Calculated properties

## dinickel silicide (Ni₂Si) [Pnma], structure type Co₂Si, lattice parameters b < a < c, [100] tensile test under uniaxial stress conditions
r2SCAN meta-GGA results
σ_true at 1% tensile strain: 1.42 GPa
σ_true at 2.5% tensile strain: 3.13 GPa
σ_true at 3.8% tensile strain: 3.92 GPa
σ_true at 4.4% tensile strain: 4.22 GPa
σ_true at 5% tensile strain: 4.47 GPa
σ_true at 6.2% tensile strain: 4.66 GPa

## formation of Hhfac* and HCOO* from hfac* and HCOOH* on Rh(100), Hhfac: hexafluoroacetylacetone (enol), hfac: hexafluoroacetylacetonate
RPBE//rev-vdW-DF2 results
remark: a lower minimum lies just before the saddle
activation barrier from reactants adsorbed at infinite separation: 0.13 eV

## quartz (silica) [P3₂21], Na interstitial neighboring a Mg dopant on a Si site (Naᵢ–Mg_Si), charge -1, atom: O with 1 Si at 1.56 Å, 1 Mg at 1.93 Å and 1 Na at 2.14 Å, 1.9 Å from the defect
r2SCAN meta-GGA results
O Bader charge q (ground state): -1.61 e
Δq_Bader(O) relative to the pristine bulk: 0.02 e

## the aqueous cleavage of the Si-Si bond of Si(OH)3-SiH2F (a cluster model of silicon) by HF, 3 further explicit waters, etchant at 1 mol/L, associative path
ωB97M-V/SMD//B3LYP-D4 results
remark: this method missed its lab check
electronic part (gas phase) of the Gibbs activation barrier at 25 °C: 10.2 kJ/mol
continuum solvation contribution to ΔG‡ at 25 °C: -4.2 kJ/mol
ΔZPE‡ at 25 °C: 13.7 kJ/mol
thermal enthalpy contribution to ΔG‡ at 25 °C: -3.2 kJ/mol
activation entropy term −TΔS‡ at 25 °C: 57.6 kJ/mol

## (2×1)-reconstructed Si(100) surface with each dimer atom capped by a single F, etch step (*Si)2(*SiF)SiF + HF(g) → (*Si)2SiF2 + *SiHF (HF breaking the Si-Si dimer bond; biaxially strained by +2%), 1.23 nm² surface cell
HSE06-D3(BJ)//r2SCAN+rVV10 with a ωB97M-V cluster correction results
remark: r2SCAN+rVV10 missed its lab check on barriers
activation energy from the adsorbed state: 1.60 eV

## [Ti(H₃SiO₄)(H₂O)₅]2+ cation in aqueous media, octahedral, doublet, ligand bound by 1 O, protonated at O ×3; ligand, in any protonation state: silicate
B3LYP-D4/C-PCM with no outer waters results
bond length between Ti and the ligand O atom: 1.848 Å
d_min(Ti–OH2): 2.091 Å
maximum Ti–O distance to coordinated water: 2.161 Å

## Ge–H oxidation reaction between the germanium model cluster GeH(GeH₃)₂-H and Cl₂ in water, oxidation by a one-step mechanism, 1 mol dm⁻³ etchant, 3 explicit water molecules added
ωB97M-V/SMD//B3LYP-D4 results
remark: this method missed its lab check; rough, as its top isn't a saddle; ωB97M-V's barriers for Ge and SiGe are far above those from measured etch rates
activation free energy at 25 °C (largest rise from the reactants or any earlier minimum): 23.7 kJ/mol
log10(k_Eyring/s⁻¹) per bond at 25 °C with 1 mol/L etchant: 8.6
per-bond log_10(k_TST/L mol⁻¹ s⁻¹) at 25 °C in the dilute limit: 8.6

## aluminum antimonide (AlSb) [F4̄3m], lattice Al atom given an initial recoil energy, PKA bonded to 4 Sb, 144-atom supercell, T = 0 K, recoil about 3° off [1̄1̄1̄] and 68° from the direction to a bonded neighbor, impact parameter 2.3 Å with the Sb atom 4.6 Å ahead, single trajectory at a PKA energy of 24.8 eV
r2SCAN molecular dynamics results
kinetic energy of the primary knock-on atom at 35.62 fs: 17.71 eV
kinetic energy of the primary knock-on atom at 54.31 fs: 6.01 eV
kinetic energy of the primary knock-on atom at 80.8 fs: 7.18 eV
kinetic energy of the primary knock-on atom at 120.89 fs: 8.79 eV
kinetic energy of the primary knock-on atom at 179.8 fs: 4.30 eV
kinetic energy of the primary knock-on atom at 271 fs: 0.37 eV

## Si₂₈B₆P₄O₇₅ model of BPSG with three B and two P for every 14 Si, reaction P-O + CH3OH → P-OCH3 + H-O of one molecule with one P-O bond, averaged over 3 representative bonds
rev-vdW-DF2 on r2SCAN+rVV10 geometries results
remark: the same calculation in r2SCAN+rVV10 missed its lab check on reaction energies; the glass is a bond-switching model
overall reaction energy from the free gas molecule and guest-free glass to the product (negative if downhill): 0.11 eV

## germanium (Ge) [Fd3̄m], periodically ordered alloy containing 1 Al_Ge per 16 Ge lattice sites, F4̄3m Ge₁₅Al cell, zero net charge, (111)[112̄] shear deformation with all other strains free to relax
GGA-PBEsol results
shear component of the Cauchy stress at an imposed shear strain of 1.4%: 0.41 GPa
shear component of the Cauchy stress at an imposed shear strain of 3.5%: 1.04 GPa
shear component of the Cauchy stress at an imposed shear strain of 7%: 2.00 GPa
shear component of the Cauchy stress at an imposed shear strain of 10.5%: 2.91 GPa
shear component of the Cauchy stress at an imposed shear strain of 14%: 3.67 GPa
shear component of the Cauchy stress at an imposed shear strain of 17.5%: 4.22 GPa

## one additional Y atom in an amorphous SiOₓ network with x = 1.5, ground-state site in each structural model, averaged over models
r2SCAN+rVV10 on r2SCAN geometries results
remark: not checked against measurements; the glass is a bond-switching model
charge-state transition level (1+/3+) referenced to the VBM: 0.24 eV
charge-state transition level (0/1+) referenced to the VBM: 2.07 eV

## the reaction Al(Me-amd)Cl* → Al(Me-amd)* + Cl* on Al-terminated NiAl(100), Me-amd: N,N'-dimethylacetamidinate
r2SCAN+rVV10//rev-vdW-DF2 results
remark: this method puts whole depositions too far uphill
surface reaction energy ΔE, each adsorbate in its own cell: 0.02 eV

## grain-boundary Fe in bcc Mo, S3 (112)[11̄0] symmetric tilt boundary, one segregated atom for every 0.73 nm² of boundary
RPBE results
remark: the same calculation in r2SCAN missed its lab check
min E_seg vs. substitutional solute in bulk Mo (E_seg < 0: segregation favored): -0.17 eV

## Y on Hf's site in a stack of monoclinic HfO2(010) between TiN(001) electrodes with 3.7 more O per nm², 2.8 Å from the electrode's outer plane at interface 1, at a site bonded to 6 O, 9.4×10¹³ per cm²
r2SCAN meta-GGA results
remark: one site in one model; not checked against measurements
E^f at the electrode EF against elemental hcp Y and hcp Hf: -0.36 eV

## YAl3N4 [Cm], K on Al's site, an ordered alloy, on the 2a site with 4 N neighbours at a mean 1.95 Å
DD-RSH-CAM results
full width at half maximum of the emission band at 300 K for electron capture at charge -1: 0.62 eV

## niobium arsenide (NbAs) [I4₁md], free-standing (112) nanofilm (thickness 1.81 nm), [111̄] transport at 300 K, 16 atomic planes, top and bottom surfaces differ, upper one terminated by Nb
r2SCAN meta-GGA results
remark: not checked against measurements; magnetic here, unlike the bulk, perhaps spuriously; functionals differ widely on its moments; another spin state competes; the density wasn't fully converged
width-normalized ballistic conductance at ΔEF = -0.2 eV: 2.36 G₀/nm
width-normalized ballistic conductance at ΔEF = -0.1 eV: 2.43 G₀/nm
width-normalized ballistic conductance at ΔEF = +0.1 eV: 2.77 G₀/nm
width-normalized ballistic conductance at ΔEF = +0.2 eV: 3.24 G₀/nm

## the reaction 21/2 [AlH(CH3)2]2(g) + 3 [CuI]3(g) → Cu9Al4(s) + 8 Al(CH3)3(g) + 9 Al(CH3)2I(g) + 21/2 H2(g)
rev-vdW-DF2 results
remark: this method missed its lab check, putting depositions too far uphill
electronic energy change of the reaction, ΔE: -4.68 eV
Gibbs reaction energy at 200 °C, all gases at 1 bar each: -14.73 eV
Gibbs reaction energy at 300 °C, all gases at 1 bar each: -16.66 eV
Gibbs reaction energy at 400 °C, all gases at 1 bar each: -18.60 eV

## Cu [Fm-3m], Al-Mo pair (Al on Cu's site and Mo on Cu's site), 108-site supercell
RPBE on rescaled r2SCAN geometries results
remark: not checked against measurements; may not be converged with the k-mesh; only an order of magnitude, with no vibrational entropy
log10 of the equilibrium association constant K = [XY]/([X][Y]) in dilute solution at 100 °C (pair and free-solute concentrations per host atom): 3.1
log10 of the equilibrium association constant K = [XY]/([X][Y]) in dilute solution at 400 °C (pair and free-solute concentrations per host atom): 2.4

## gas-phase abstraction Ru(cymene)(tmm) + F → Ru(cyclo[C(C(CH3)2)CHCHC(CH3)CHCH])(tmm) + HF, cymene: p-cymene, tmm: trimethylenemethane
r2SCAN-D4//ωB97X-D3(BJ) results
remark: the same calculation in ωB97M-V missed its lab check on transition metals' reaction enthalpies
ΔrH(298 K): -217.1 kJ/mol

## regular O atom (as a self-trapping site) near the interface of amorphous HfO2 on amorphous InGaZn4O7, z = 2.3 Å into a-InGaZn₄O₇ (z = 0 at interface 2), bonding neighbors: 1 Ga, 1 In, 1 Zn
HISS results
remark: one site in one model; shallow levels aren't counted; a stable charge may be missing
stable charge state q for any EF in the a-InGaZn₄O₇ gap: 0.00 e

## interstitial O near the interface of Si2N2O on Si(001), 4.4 Å into the amorphous Si2N2O from interface 1, bonded to 2 Si at charge 0, bonded to 3 Si at charge -2
HSE06 hybrid DFT results
remark: one site in one model; one charge is only metastable; includes a wider rearrangement of the stack; not converged with the cell's size; this method missed its lab check
ε(0/-2) − E_VBM, Si: 1.51 eV
depth of the (0/-2) transition level below the Si conduction band edge: -0.39 eV
Et − Ev (0/-2), a-Si₂N₂O: 3.17 eV
depth of the (0/-2) defect level below the conduction band edge of amorphous Si₂N₂O: 1.84 eV

## an O vacancy with added NH near the interface of amorphous HfO2 on amorphous In2O3, 5.4 Å into the amorphous HfO2 from interface 1
HSE06 hybrid DFT results
remark: one site in one model; shallow levels aren't counted; the passivant doesn't stay bonded at the defect; includes a wider rearrangement of the stack; a more oxidized form may be more stable; its depth differs with its charge
stable charge state at the VBM of amorphous In₂O₃: 6 e

## NaTaO₃ perovskite, biaxially strained (111) film, ε = -2%, space group P21/c
DD-PBE0 on r2SCAN+rVV10 geometries results
remark: not checked against measurements
theoretical bandgap: 4.6 eV

## acid hydrolysis of the Ge–O bond in the GeO₂ cluster model Ge(OH)₃-OGe(OH)₃ by aqueous H₃O⁺, 2 extra explicit H2O, [etchant] = 1 M, associative pathway
r2SCAN-D4/SMD//B3LYP-D4 results
remark: this method missed its lab check; probably too high, as the hydronium must stay beside the bond
G(reactant complex) − G(separated reactants) at 25 °C: 10.2 kJ/mol
activation free energy from the separated reactants to the first transition state (Ge–O bond formation) at 25 °C: 33.7 kJ/mol
G_rel of the 1st intermediate (adduct, T = 25 °C, referenced to separated reactants): 30.4 kJ/mol
relative free energy at 25 °C of the adduct formed as the second intermediate, with the sum of the isolated reactants set to zero: 38.5 kJ/mol
G_rel of the product complex (25 °C, reference: infinitely separated reactants): 18.5 kJ/mol

## the gas-phase protolysis Ta(NH2)2Cl3 + NH3 → Ta(NH2)3Cl2 + HCl
ωB97X-D3(BJ) results
activation entropy at 298 K and 1 bar relative to the separated reactants on the singlet surface: -151.7 J/(mol K)
zero-point vibrational energy contribution to the enthalpy of activation from separated reactants along the singlet path: -5.5 kJ/mol

## hydroxylated rutile SnO2(110), with 4.7 terminal OH and 4.7 bridging OH per nm², etch step *Sn + *OH + HF(g) + HF(g) → *Sn-F + HF(g) + H2O(g) (HF turning OH into H2O, with a second HF as the proton's relay), 1.29 nm² cell
r2SCAN+rVV10 results
remark: sensitive to the slab's thickness
energy of the highest occupied state of the initial slab, referenced to vacuum: -7.49 eV
slab LUMO energy vs. vacuum before the reaction step: -5.20 eV
Δμ⊥ per cell (initial surface → TS, outward positive): -0.21 e Å

## gaseous InCl(NH2)2, name: diamidochloroindium
G0W0@ωB97X-D3(BJ)//ωB97X-D3(BJ) results
binding energy of occupied level 1, counted from the highest, with levels of like energy grouped: 9.7 eV

## gaseous AlMe2(nPr), name: dimethyl(propyl)aluminium
binary-encounter-Bethe (BEB) theory on G0W0 levels//ωB97X-D3(BJ) results
remark: this method missed its lab check
σ_max (total electron-impact ionization): 19.1 Å²

## SiO₂/Si₀.₇₅Ge₀.₂₅(001) strained to Si, interstitial H (charge +1; 4.8 Å into the amorphous SiO2 from the interface; nearest its centre are H at 0.0 Å, O at 1.0 Å and O at 1.4 Å) in a stack
PBEsol on HSE06 geometries results
remark: atoms' shifts narrowly missed their lab check; one small model of the interface; the alloy is an ordered stand-in
defect-induced initial-state O 1s core-level shift for one atom 1.0 Å from the defect center: 2.95 eV
defect-induced initial-state O 1s core-level shift for one atom 1.4 Å from the defect center: 1.86 eV
defect-induced initial-state Si 2p core-level shift for one atom 2.3 Å from the defect center: 1.45 eV
defect-induced initial-state O 1s core-level shift for one atom 2.4 Å from the defect center: 1.29 eV
defect-induced Si 2p XPS binding energy shift in the initial-state approximation for the one atom of the lower-valued of 2 types located 2.4 Å from the center of the defect: 1.24 eV
initial-state Si 2p core-level shift (CLS) in binding energy due to the defect for a single atom at 2.4 Å from its centre (higher in value of 2 inequivalent sites there): 1.37 eV

## cubic BN (F-43m) with Si/(Si+N) = 3.12% (2.7×10²¹ cm⁻³), without spin-orbit coupling, r2SCAN cell size and shape kept as before doping, periodically spaced neutral dopants, local point group 3m
TASK on r2SCAN geometries results
remark: not checked against measurements; another form is close in energy, and other methods may prefer it
theoretical mean position of the lowest impurity band in the majority spin channel within the gap above E_VBM: 1.57 eV
theoretical minimum energy of the lowest spin-majority impurity band in the band gap, measured from the valence band maximum: 1.31 eV
theoretical upper edge of the lowest majority-spin in-gap impurity band above the VBM: 1.97 eV
fractional occupation of the lowest-energy majority-spin impurity band in the gap: 100 %
percentage of the lowest majority-spin impurity band in the gap residing on Si: 25 %
silicon-neighbour weight of the lowest majority-spin impurity band in the gap: 31 %

## wurtzite aluminum nitride [P6₃mc], Ge dopant on an Al site neighboring a Ge dopant on an Al site (Ge_Al–Ge_Al), charge -1, spin 1/2, about Cs symmetry, nucleus: Ge with 3 N at 2.02 to 2.04 Å, part of the defect, 2.81 Å from the atom with the most spin
HSE06 hybrid DFT results
remark: this charge is never the stable one; the isotropic part lacks core polarization
germanium-73 hyperfine tensor eigenvalue closest to zero: -92.0 MHz
germanium-73 hyperfine tensor eigenvalue with the middle absolute value: -94.6 MHz
⁷³Ge A-tensor eigenvalue of largest magnitude: -107 MHz

## PF₃-precovered (3.7 nm⁻²), Si-terminated Mo₃Si(110) with adsorbed SiH₃, surface cell area 1.35 nm²
rev-vdW-DF2 results
minimum adsorbate–surface Si–Mo distance: 2.53 Å
nearest-neighbour distance from adsorbate Si to surface Si: 2.56 Å
minimum adsorbate–surface H–Mo distance: 1.78 Å
longest Si-H bond length in the adsorbate: 1.84 Å